1. amorphous Ga-Zn oxide (Ga:Zn = 1:5), Zn atom (bonded to 3 O and 1 H; to 5 O without the defect; 1.68 Å from the defect) at an O vacancy holding two H (charge 0; as two H on metals; the missing O was bonded to 1 Ga and 3 Zn; nearest metals Ga at 1.6 Å, Zn at 2.1 Å, Zn at 2.2 Å, Zn at 3.0 Å and Zn at 3.5 Å): DFT-r2SCAN (remark: not checked against measurements; a learned potential made the glass; includes a lasting rearrangement of the glass; with the core hole its sign may differ) initial-state chemical shift of the Zn 1s binding energy from its mean in the defect-free film -0.05 eV, Zn 1s BE shift (initial state only, same atom, defective minus pristine) 0.01 eV
2. a-GaZnO (Ga:Zn = 1:2), Zn atom (bonded to 3 O and 1 H; to 4 O without the defect; 1.69 Å from the defect) at an O vacancy holding two H (charge 0; as two H on metals; the missing O was bonded to 1 Ga and 3 Zn; nearest metals Ga at 1.7 Å, Zn at 2.2 Å, Zn at 2.4 Å, Zn at 2.5 Å and Zn at 3.3 Å): DFT-r2SCAN (remark: not checked against measurements; a learned potential made the glass; includes a lasting rearrangement of the glass; with the core hole its sign may differ) initial-state chemical shift of the Zn 1s binding energy from its mean in the defect-free film 0.66 eV, Zn 1s BE shift (initial state only, same atom, defective minus pristine) 0.68 eV